With PBEsol+DMFT at 600 K with a fixed double counting, we obtain for Ti4FeC3 (space group Pmma) (double counting: fixed, bands: pbesol, kelvin: 600) a share of the density of states projected onto magnetic ions at the poorer gap edge in dynamical mean-field theory (0 if there is no gap or a wide band sets it) of 0.00 %.